Simulation summary

Formula, Case, Functional, Remark, "Reaction energy before product desorption, relative to the separated reactants [eV]"
bare Ru(0001), "reaction [C4H11O3Si]H* + Hf(NMe2)4 → [C4H11O3Si]Hf(NMe2)3* + HNMe2 (Hf(NMe2)4 = tetrakis(dimethylamido)hafnium) at a full inhibitor layer of butyltrihydroxysilane (bound by Si(nBu)(OH)3 → SiC4H11O3* + ½ H2; 5.1 per nm²), 1.57 nm² cell", r²SCAN+rVV10, "not checked against measurements; a product has no bond to the surface, and might desorb", 0.31